{"formula": "trigonal BLaO5Si", "sg": "#144", "xc": "r2SCAN meta-GGA", "net spin moment [μ_B/atom]": 0.00}
{"formula": "monoclinic AlNb4O14SiSr3Y", "sg": "#4", "xc": "r2SCAN meta-GGA", "D_calc [g/cm³]": 5.27, "E_hull (compound itself excluded from the hull) [meV per atom]": 41}
{"formula": "rhombohedral CaKSrTe4Y", "sg": "#160", "case": "neutral Te vacancy", "xc": "r²SCAN+rVV10", "total magnetic moment change ΔM upon vacancy formation [μB]": 0.00}
{"formula": "Y3Zr7Pt7Au3Pb7Sn3", "sg": "R3m", "xc": "r²SCAN+rVV10", "volume [Å³ per atom]": 23.0}
{"formula": "Al2VO4", "sg": "P4122", "xc": "r2SCAN meta-GGA", "G-modulus [GPa]": 109, "Young's modulus E [GPa]": 280}
{"formula": "BiGaS3", "sg": "Pm", "case": "(001) surface", "xc": "r²SCAN+rVV10", "E_surf [J/m²]": 0.14}
{"formula": "tetragonal AlGeSe4", "sg": "#121", "case": "(110) slab", "xc": "r²SCAN+rVV10", "E_vac − EF [eV]": 5.52}
{"formula": "tetragonal NaPb", "sg": "#123", "xc": "r2SCAN meta-GGA", "net spin moment [μ_B/atom]": 0.00}
{"formula": "orthorhombic ordered Hf0.25Ti0.75N", "sg": "#65", "case": "(201) slab", "xc": "r2SCAN meta-GGA", "E_vac − EF [eV]": 2.51}
{"formula": "rhombohedral PtRu", "sg": "#166", "xc": "r2SCAN meta-GGA", "G-modulus [GPa]": 128, "Young's modulus E [GPa]": 334}
{"formula": "tetragonal AgLiO8Re2", "sg": "#82", "xc": "r2SCAN meta-GGA", "heat of formation [eV per atom]": -1.67}
{"formula": "monoclinic BaTe4", "sg": "#14", "xc": "r2SCAN meta-GGA", "G-modulus [GPa]": 7, "Young's modulus E [GPa]": 18}